Computed values

Zr-doped 180° (100) domain wall (Zr on the Hf site) in the polar orthorhombic Pca2_1 phase of Hf₀.₅Zr₀.₅O₂, with the tetragonal pattern reversed and the polar layers in register, cations ordered in planes that alternate along c, charge 0, defect at (0, 0, 0) of the non-polar parent's cell, one defect per 51 Å² of wall; PBEsol on r2SCAN+rVV10 geometries (remark: not checked against measurements); binding energy to the wall (positive if they attract): 0.027 eV; size of its energy difference between the two domains: 0.000 eV
ferroelectric Pca21 HfO₂ with the Y_Hf–V_O pair at a head-to-tail 90° (011) domain wall, a twin that exchanges b and c, by the operation (a,c,b), charge +1, defect at (0.5, 0, 0.5) and (0.25, -0.25, 0.75) of the non-polar parent's cell, 3-fold O site, one defect per 74 Å² of wall; r2SCAN on r2SCAN+rVV10 geometries (remark: not checked against measurements; the periodic cell distorts the wall's potential step; the wall slides freely from some places; uncorrected for its images' field, which can attract the wall); binding energy to the wall (positive if they attract): 0.907 eV
Na_Li at the 180° (11-20) DW in R3c-LiNbO₃, Y wall, defect charge 0 e, site (0.25, 0.25, 0.25) of the paraelectric rhombohedral parent cell, A_wall = 82 Å² per defect; LDA on r2SCAN+rVV10 geometries (remark: not checked against measurements); binding energy to the wall (positive if they attract): 0.019 eV; size of its energy difference between the two domains: 0.003 eV
La in place of Hf at the 180° domain wall on (100) in polar orthorhombic (Pca21) Hf0.5Zr0.5O2, with the tetragonal pattern reversed and the polar layers in register, cations ordered in planes that alternate along c, charge -1, defect at (0, 0, 0) of the non-polar parent's cell, one defect per 51 Å² of wall; HSE06 on r2SCAN+rVV10 geometries (remark: not checked against measurements; the wall slides freely from some places; uncorrected for its images' field, which can attract the wall); binding energy to the wall (positive if they attract): 0.378 eV
an interstitial O at the 180° domain wall on (010) in polar orthorhombic (Pca21) HfO2, with the tetragonal pattern kept and the polar layers in register, charge -2, defect at (0, 0, 0.5) of the non-polar parent's cell, one defect per 53 Å² of wall; r2SCAN on r2SCAN+rVV10 geometries (remark: not checked against measurements; the defect partly reverses its neighbours; the defect changes its form as the wall passes; a layer can be half reversed, so the wall's places are only nominal; the extra O can hold its layer partly reversed; the wall slides freely from some places; uncorrected for its images' field, which can attract the wall); binding energy to the wall (positive if they attract): 0.131 eV
Y-doped 180° (100) domain wall (Y on the Hf site) in the polar orthorhombic Pca2_1 phase of Hf₀.₅Zr₀.₅O₂, tetragonal pattern preserved, polar layers aligned, layered cation ordering alternating along c, charge state -1, defect at (0, 0, 0) in the nonpolar parent cell, one defect per 51 Å² of wall area; PBEsol on r2SCAN+rVV10 geometries (remark: not checked against measurements; the two domains differ here, though by symmetry they shouldn't; the fixed cell favours places midway through a step; uncorrected for its images' field, which can attract the wall); binding energy to the wall (positive if they attract): -0.031 eV
a vacancy of O at the 180° domain wall on (100) in polar orthorhombic (Pca21) ZrO2, with the tetragonal pattern kept and the polar layers in register, charge 0, defect at (0.25, 0.75, 0.25) of the non-polar parent's cell, 3-fold O site, one defect per 51 Å² of wall; r2SCAN+rVV10 (remark: not checked against measurements; the wall slides freely from some places; the fixed cell favours places midway through a step); binding energy to the wall (positive if they attract): 0.182 eV
Na in place of Pb at the head-to-tail 90° domain wall on (101) in tetragonal PbTiO3, charge -1, defect at (0, 0, 0) of the non-polar parent's cell, one defect per 89 Å² of wall; HSE06 on r2SCAN+rVV10 geometries (remark: not checked against measurements; the periodic cell distorts the wall's potential step; uncorrected for its images' field, which can attract the wall); binding energy to the wall (positive if they attract): 0.050 eV; size of its energy difference between the two domains: 0.001 eV
vacancy of Pb at the head-to-tail 90° domain wall on (101) in tetragonal PbTiO3, charge state -2, defect at fractional coordinates (0, 0, 0) of the nonpolar parent cell, one defect per 89 Å² of domain wall; r2SCAN on r2SCAN+rVV10 geometries (remark: not checked against measurements; the periodic cell distorts the wall's potential step; uncorrected for its images' field, which can attract the wall); binding energy to the wall (positive if they attract): 0.092 eV; size of its energy difference between the two domains: 0.002 eV
Si-doped 180° (010) domain wall (Si on the Hf site) in the polar orthorhombic Pca2_1 phase of Hf₀.₅Zr₀.₅O₂, with the tetragonal pattern kept and the polar layers in register, cations ordered in planes that alternate along c, at +1% biaxial strain across the polar axis, charge 0, defect at (0, 0, 0) of the non-polar parent's cell, one defect per 53 Å² of wall; LDA on r2SCAN+rVV10 geometries (remark: not checked against measurements; the defect partly reverses its neighbours; the wall slides freely from some places); binding energy to the wall (positive if they attract): 0.927 eV
scandium substituting for aluminum at the 180-degree domain wall on (11-20) in wurtzite AlN, armchair-oriented inversion boundary, net defect charge 0 e, 107 Å² of interface per defect; PBEsol on r2SCAN+rVV10 geometries (remark: not checked against measurements); binding energy to the wall (positive if they attract): 0.065 eV; size of its energy difference between the two domains: 0.000 eV
K_Li at the 180° (11-20) DW in R3c-LiNbO₃, Y wall, defect charge 0 e, site (0.25, 0.25, 0.25) of the paraelectric rhombohedral parent cell, A_wall = 82 Å² per defect; PBEsol on r2SCAN+rVV10 geometries (remark: not checked against measurements); binding energy to the wall (positive if they attract): 0.107 eV; size of its energy difference between the two domains: 0.001 eV